First-principles data

| compound | system | theory | remark | quadrupole coupling C_Q of ¹⁷O [MHz] | field-gradient asymmetry η |
|---|---|---|---|---|---|
| amorphous InGaZnO4 (cooled at 270 K/ps) | O atom (neighbours Ga at 1.85 Å (which has 4 O), Ga at 1.96 Å (4 O), Zn at 2.00 Å (4 O); 2.29 Å from the defect) at an O vacancy (charge +2; the missing O was bonded to 1 In, 1 Ga and 1 Zn; nearest metals In at 1.9 Å, Zn at 2.0 Å, Ga at 2.5 Å, Ga at 3.1 Å and Ga at 3.3 Å) | HSE06 on r²SCAN geometries | such values missed their lab check; a learned potential made the glass | 3.51 | 0.78 |